DFT results

MgO (magnesium monoxide), pair made of a N-on-O substitution and a N-on-O substitution, charge +3, spin 1/2, about C2v symmetry, nucleus: Mg with 4 O at 1.89 to 2.11 Å and 2 N at 1.98 to 2.54 Å, 2.54 Å from the atom with the most spin, mean of 2 alike by PBEsol on HSE06 geometries (remark: the isotropic part lacks core polarization) => ²⁵Mg isotropic hyperfine coupling constant -14.6 MHz, b(²⁵Mg) = (A∥ − a)/2 -1.59 MHz